First-principles data

RbMnUTe5 in Pmma, orthorhombic
functional: DFT-HSE06
computed VBM–CBM gap: 0.00 eV

Sr2LaRh4Sb3 in P-4m2
functional: DFT-r2SCAN
computed VBM–CBM gap: 0.00 eV

LaPTe in Pnma
functional: r2SCAN+rVV10
computed VBM–CBM gap: 0.00 eV

Ba2HoO3Cl in P4/nmm, tetragonal
functional: DFT-HSE06
remark: 4f levels left out
computed VBM–CBM gap: 4.89 eV

C14H12CoN4O2 in C2/c, monoclinic
functional: DFT-HSE06
computed VBM–CBM gap: 4.01 eV

C16H14N4 in P-1, triclinic
functional: DFT-HSE06
computed VBM–CBM gap: 3.35 eV

HgBeTe2 in Pmc21, orthorhombic
functional: DFT-HSE06
computed VBM–CBM gap: 1.37 eV

ZnTaO3 in P-1, triclinic
functional: DFT-HSE06
computed VBM–CBM gap: 2.68 eV

C16H16ClNO2S2 in Pc, monoclinic
functional: DFT-HSE06
computed VBM–CBM gap: 2.94 eV

Na2BeTiS4 in I-4, tetragonal
functional: DFT-HSE06
computed VBM–CBM gap: 3.26 eV

BiMn(BO3)2 in P-1, triclinic
functional: DFT-HSE06
computed VBM–CBM gap: 2.36 eV

Cs2ReCl5F in I4mm, tetragonal
functional: DFT-HSE06
computed VBM–CBM gap: 3.09 eV